Simulation summary

- Rb3KCu4O4 (rubidium potassium copper oxide) (Imm2): r2SCAN+D4 energy of mixing from KCuO and RbCuO in the Cmcm structure 4.418 meV/atom